RbB5C7N4 (space group P3m1), neutral N vacancy / r²SCAN / change in total supercell magnetisation on introducing a vacancy 1 μB
Gd₅Ru₂O₁₂ (space group C2/m, no. 12) / HSE / calculated band gap Eg 2.11 eV